Simulation summary

DFT-r2SCAN gives Er2Rh5Zn3 (space group R-3m) an atomic volume of 15.5 Å^3/atom.